DFT results

CaMgZn (P4/nmm) / DFT (r2SCAN) / calculated E_gap: 0.0 eV
vacancy-ordered double perovskite Cs2TiBr6 / r2SCAN+rVV10 shifted to the HSE06 gap / 589 nm absorption coefficient due to k-conserving transitions: 0.00 per μm / theoretical maximum power conversion efficiency of a 0.5 μm thick solar cell from direct absorption: 6.1 %